When monoclinic C8H10K2O10 (space group P21/c) is calculated with r2SCAN+rVV10 shifted to the HSE06 gap, the n (λ = 589 nm, E at 4° to a) is 1.53, the index of refraction along b at a wavelength of 589 nm is 1.63 and the refractive index n for 589 nm light polarised almost normal to the a–b plane is 1.65.